Simulation summary

LaTi2NbO7 (Cmcm) (on the lattice of LaY2NbO7) was studied in PBE, where its net moment equals 0.2 μB per atom.